Calculations on LiTiNS (Pmmn) with r²SCAN+rVV10 yield a density of 3.08 g/cm³, an energy above competing phases of 56 meV/atom and a cohesive energy of 5.20 eV/atom.
With r²SCAN, we obtain for Y$_3$Cu$_4$Sn$_4$ (Immm) a density of 7.31 g/cm³, an energy above competing phases of -16 meV/atom, a cohesive energy of 4.29 eV/atom and a states at Fermi level of 0.19 per eV per atom.
With r²SCAN+rVV10, we obtain for CdNbBr$_6$ (P312) a density of 4.72 g/cm³ and a cohesive energy of 3.12 eV/atom.
Calculations on Ti4V3C2N5 (I4/mmm) with r²SCAN yield a density of 5.62 g/cm³, a cohesive energy of 6.56 eV/atom and a states at Fermi level of 0.492 per eV per atom.
Calculations on LiNi$_4$As$_2$ (P4$_2$/mnm) with r²SCAN yield a density of 7.13 g/cm³, an energy above competing phases of 9 meV/atom, a cohesive energy of 4.07 eV/atom and a states at Fermi level of 0.61 per eV per atom.
With r²SCAN, we obtain for YPtP (P$\bar{6}$m2) a density of 9.16 g/cm³, an energy above competing phases of -87 meV/atom, a cohesive energy of 5.91 eV/atom and a states at Fermi level of 0.36 per eV per atom.
With r²SCAN, we obtain for Ni$_3$AlH (Pm$\bar{3}$m) a density of 7.41 g/cm³, a cohesive energy of 4.38 eV/atom and a states at Fermi level of 0.19 per eV per atom.
With GGA-PBE, we obtain for Ho$_3$Al$_2$ (P4$_2$/mnm) a density of 7.18 g/cm³, an energy above competing phases of 15 meV/atom and a states at Fermi level of 0.96 per eV per atom. In the lab, Ho3Al2 (phase not stated) shows a density of 7.232 g/cm³ (X-ray density).
With r²SCAN, we obtain for BaSi$_2$B$_2$O$_8$ (Pnma) a density of 3.75 g/cm³, an energy above competing phases of -14 meV/atom and a cohesive energy of 6.57 eV/atom.
With r²SCAN, we obtain for Ni$_3$PtAl$_4$ (P4/mmm) a density of 8.01 g/cm³, an energy above competing phases of 37 meV/atom, a cohesive energy of 5.00 eV/atom and a states at Fermi level of 0.39 per eV per atom.
With r²SCAN, we obtain for Sr4MgRe2O12 (R-3m) a density of 6.58 g/cm³ and a cohesive energy of 5.72 eV/atom.
Calculations on Ba2Lu2S5 (Cmcm) with r²SCAN+rVV10 yield a density of 5.50 g/cm³, an energy above competing phases of 86 meV/atom and a cohesive energy of 5.59 eV/atom.
Calculations on LaZnGe (P63/mmc) with GGA-PBE yield a density of 6.56 g/cm³, an energy above competing phases of 8 meV/atom, a cohesive energy of 3.72 eV/atom and a states at Fermi level of 0.77 per eV per atom.
Calculations on BeCrVO$_4$ (Pnma) with r²SCAN yield a density of 4.54 g/cm³, an energy above competing phases of 9 meV/atom and a cohesive energy of 5.99 eV/atom.
Calculations on RbVCl$_3$ (P6$_3$/mmc) with r²SCAN+rVV10 yield a density of 3.25 g/cm³, an energy above competing phases of -46 meV/atom and a cohesive energy of 3.99 eV/atom.
With r²SCAN, we obtain for U$_2$BC (P2$_1$/m) a density of 14.47 g/cm³, an energy above competing phases of 190 meV/atom, a cohesive energy of 6.38 eV/atom and a states at Fermi level of 0.96 per eV per atom.
With r²SCAN, we obtain for MgZn2-type ZrRu$_2$ a density of 9.93 g/cm³, an energy above competing phases of 80 meV/atom, a cohesive energy of 6.49 eV/atom and a states at Fermi level of 0.96 per eV per atom.
Calculations on BaSn$_4$AsTe$_4$ (R$\bar{3}$m) with r²SCAN yield a density of 6.12 g/cm³, an energy above competing phases of 94 meV/atom, a cohesive energy of 3.21 eV/atom and a states at Fermi level of 0.34 per eV per atom.
With r²SCAN, we obtain for BeGaAsTe (Pca21) a density of 5.15 g/cm³, an energy above competing phases of 19 meV/atom and a cohesive energy of 3.38 eV/atom.
Calculations on Hf$_3$Nb$_6$Se (Cmcm) with r²SCAN+rVV10 yield a density of 10.35 g/cm³, an energy above competing phases of 77 meV/atom, a cohesive energy of 6.55 eV/atom and a states at Fermi level of 1.06 per eV per atom.
With r²SCAN+rVV10, we obtain for NaLiAg2S2 (P-4m2) a density of 4.54 g/cm³, an energy above competing phases of 79 meV/atom and a cohesive energy of 3.25 eV/atom.
With r²SCAN, we obtain for MgCoGe (P4/nmm) a density of 5.69 g/cm³, a cohesive energy of 3.65 eV/atom and a states at Fermi level of 0.412 per eV per atom.
With r²SCAN+rVV10, we obtain for SiPN$_3$ (Cc) a density of 3.02 g/cm³, an energy above competing phases of 6 meV/atom and a cohesive energy of 5.42 eV/atom.
Calculations on Li$_2$CuAs (P6$_3$/mmc) with GGA-PBE yield a density of 4.19 g/cm³, an energy above competing phases of -26 meV/atom, a cohesive energy of 2.95 eV/atom and a states at Fermi level of 0.08 per eV per atom.
Calculations on Tl$_2$ScInTe$_4$ (I$\bar{4}$2m) with r²SCAN+rVV10 yield a density of 6.81 g/cm³, an energy above competing phases of 78 meV/atom and a cohesive energy of 3.40 eV/atom.
Calculations on Na$_2$TiS$_3$ (C2/m) with rev-vdW-DF2 yield a density of 2.72 g/cm³ and an energy above competing phases of -38 meV/atom.
With r²SCAN+rVV10, we obtain for Cu(OH)Cl (P2$_1$) a density of 3.61 g/cm³, an energy above competing phases of 39 meV/atom and a cohesive energy of 3.54 eV/atom. When Cu(OH)Cl (hexagonal) is measured, the density is 3.78 g/cm³.
With r²SCAN+U, we obtain for MnHf(BO3)2 (R-3) a density of 5.65 g/cm³.
With r²SCAN, we obtain for TlAg2SiTe4 (I-42m) a density of 6.46 g/cm³, a cohesive energy of 2.85 eV/atom and a states at Fermi level of 0.33 per eV per atom.
With GGA-PBEsol, we obtain for PaTcP (P6$_3$/mmc) a density of 11.33 g/cm³ and a states at Fermi level of 1.17 per eV per atom.
With r²SCAN, we obtain for cubic YOF (F-43m) a density of 5.28 g/cm³ and a cohesive energy of 6.78 eV/atom. In experiments on YOF (rhombohedral, R-3m), the density is 5.23 g/cm³ (powder, X-ray density, X-ray diffraction).
Calculations on Ag$_3$Au$_2$In$_5$Se$_{10}$ (P1) with r²SCAN+rVV10 yield a density of 6.32 g/cm³, an energy above competing phases of 39 meV/atom and a cohesive energy of 3.31 eV/atom.